DFT results

compound  symmetry  system  method  result
TaAlSi  Fdd2, No. 43  -  r2SCAN  mean density of states in a window of roughly ±0.2 eV centred on E_F 0.286 states/eV per atom; polarization-averaged intraband plasma energy 4.426 eV; orientation-averaged ρλ product 16.77 10⁻¹⁶ Ω m²
Nb₂CuCS₂  P3m1, No. 156  -1% equibiaxial strain in (112̄0)  LDA  mean density of states in a window of roughly ±0.2 eV centred on E_F 0.273 states/eV per atom